- LuHSe (P6̄m2, No. 187): r²SCAN electron effective mass 0.26 electron masses